Calculated properties

## Ca2LaZn4Si4 [Immm, No. 71]
r2SCAN results
theoretical energy gap: 0.00 eV

## SmPtAs [P63/mmc]
HSE06 results
remark: 4f levels left out
theoretical energy gap: 0.00 eV

## quadruple perovskite PrCu3Ru4O12
r2SCAN results
remark: 4f levels left out
theoretical energy gap: 0.00 eV

## CsCaMn2Br8 [P-3, No. 147]
HSE06 results
theoretical energy gap: 0.00 eV